Simulation summary

When monoclinic Cd4CaSrP4 (space group #12) is calculated with r²SCAN, the volume is 23.2 Å^3/atom.